DFT results

| compound | case | theory | remark | trap energy ET − EV for the +3/+2 transition, with respect to the a-Si3N4 valence band [eV] |
|---|---|---|---|---|
| near-interface Si dangling bond (three N neighbours) with an extra S, SiO2 on Si3N4 | 6.8 Å into the amorphous Si3N4 from interface 1 | HISS | one site in one model; a metastable level in HSE06; a lower structure may be missing; the passivant also bonds to other atoms; the passivant doesn't stay bonded at the defect; the defect moves or rebonds away from this site; its rebonding leaves an atom further out short of a bond; the same calculation in HSE06 missed its lab check | 1.41 |